Computed values

Task: estimate the HISS result for the (100) surface of CaNiSb2 (P4/nmm) (10.8 Å film).
Answer: theoretical band gap 0.0 eV

Q: What does PBEsol give for a (010) slab of Al₃BNP₃ (Cm) (7.0 Å thin film)?
A: The surface energy is 0.6 J/m2.

Task: estimate the BLYP result for Ag substituting for Au in ZrPd9Au2 (P4/mmm) (1 in 4).
Answer: density of states within about 0.4 eV of the Fermi level 0.838 states/eV per atom

Task: estimate the PET-OMat-S (machine-learned potential) result for a Ru atom occupying a Co lattice site (Ru(Co)) in V₂CoGa (P4/mmm) (1 out of 8).
Answer: substitution energy -0.1 eV

Q: What does HSE06 give for a Ga atom occupying an Al lattice site (Ga(Al)) in La₄AgZn₂Al (R3̄m) (1 out of 4)?
A: The density of states within about 0.4 eV of the Fermi level is 0.778 states/eV per atom.

Task: estimate the r2SCAN result for a (100) slab of ordered Mn₂Ga₀.₅Al₀.₅ (Cmmm) (3.9 Å thin film).
Answer: density of states within about 0.2 eV of the Fermi level 0.491 states/eV per atom, spin polarisation near the Fermi level -21.20 % and largest spin moment on one atom 3.640 μB

Task: estimate the DD-RSH-CAM result for a H atom occupying an O lattice site (H(O)) (site 3 of 3) in magnesium selenate (Pnma) (1 out of 32).
Answer: net spin moment of the cell 1 μB and largest spin moment on one atom 0.363 μB

Task: estimate the PBEsol result for LaIr2B2C (I4/mmm).
Answer: volume 13 Å³/atom

Q: What does r2SCAN give for the (010) surface of BiSb3Te6 (Imm2) (12.6 Å film)?
A: The mean distance to the nearest neighbour is 2.884 Å, the distance between the film's outermost nuclei is 16.66 Å and the shortest distance between two atoms is 2.684 Å.

Task: estimate the r2SCAN+rVV10 result for a (010) slab of Ca₂CdSb₂ (Pnma) (9.2 Å thin film) (remark: doubtful: it includes the strain energy of another functional's geometry).
Answer: surface energy 0.9 J/m2

Task: estimate the MS-PBEl result for a sheet of PtVMoSe6.
Answer: work function 5.3 eV

Q: What does PBEsol give for the (101) surface of Ca4Ga2N (I41/amd) (9.3 Å film)?
A: The theoretical band gap is 0.0 eV.